HSE predicts that the silicon self-interstitial complexed with a substitutional indium dopant in elemental silicon-I (charge 0, spin 1/2, about Cs symmetry, nucleus: Si with 4 Si at 2.36 to 2.37 Å, 4.35 Å from the atom with the most spin, mean of 2 alike) (remark: probably depends on the cell's size; the isotropic part lacks core polarization) has a ²⁹Si A-tensor principal component of least magnitude of -58.1 MHz, a middle principal silicon-29 HFC value by magnitude of -58.2 MHz and a ²⁹Si principal hyperfine coupling constant of largest magnitude of -61.2 MHz.